Calculated properties

Formula, Space group, Case, Theory, Remark, Result
CrRu2Zn, P4/mmm, -, AM05, -, DOS within ~0.4 eV of EF 0.899 states/eV per atom
W4C3, R-3m, -, r2SCAN+rVV10, -, computed energy gap 0.0 eV
LaMn4Al8, I4/mmm, "neutral interstitial manganese (Mn_{i}), 26-atom supercell", HSE06, not the ground state, DOS within ~0.4 eV of EF 0.369 states/eV per atom; DOS spin polarization near EF -34.20 %; net magnetic moment of the simulation cell (spin only) 28.27 μB; maximum spin magnetic moment on a single atom 3.675 μB
Y3Zn2Ga, P-3m1, "neutral gallium-site vacancy (VGa), 36-atom supercell", PBEsol, -, mean radial shift ⟨Δr⟩ of the defect's first neighbours (negative if inward) -0.023 angstrom; maximum host-atom displacement 0.031 angstrom
FeCoNi(001) slab, Pnma, 7.4 Å thick layer, HSE06, -, computed energy gap 0.0 eV
CaCu4As2, R-3m, -, HSE06, -, DOS within ~0.4 eV of EF 0.100 states/eV per atom
LaAg4Zn8, C2/m, "neutral interstitial zinc (Zn_{i}), 26-site supercell, all Δμ = 0 relative to the elemental phases", PBEsol, -, formation enthalpy -0.7 eV
Fe5Ni, P-1, -, MEAM (force field), -, volume per atom 12 A^3/atom
TiMo3S2Se6, P3m1, "bismuth-on-molybdenum substitution (BiMo) (site 2 of 3), 1-in-12 replacement", r2SCAN+rVV10, -, DOS within ~0.4 eV of EF 0.264 states/eV per atom
AsSe2, C2/m, -, vdW-DF, -, computed widest gap in the density of states around EF 0.675 eV; computed E_LUMO − E_HOMO 0.675 eV
MgZnRhO4, Imma, "iron-on-rhodium substitution (FeRh), 1-in-4 replacement", HSE06, -, DOS within ~0.4 eV of EF 0.002 states/eV per atom; net magnetic moment of the simulation cell (spin only) 5 μB; maximum spin magnetic moment on a single atom 1.902 μB
Hf5TaC4N2, P-3m1, -, r2SCAN+SOC, -, DOS within ~0.4 eV of EF 0.177 states/eV per atom